Simulation summary

When Ir_i in m-HfO2 (charge state +1) is calculated with DFT-r2SCAN, the average Bader charge of 4 O atoms 2.1 Å from the defect center is -1.22 e, the average Bader charge of 2 Hf atoms 2.5 Å from the defect center is 2.56 e, the average Bader charge of 2 O atoms 2.8 Å from the defect center is -1.34 e, the average Bader charge of 2 Hf atoms 2.9 Å from the defect center is 2.64 e, the average Bader charge of 2 O atoms 3.1 Å from the defect center is -1.35 e and the average Bader charge of 2 Hf atoms 3.3 Å from the defect center is 2.65 e.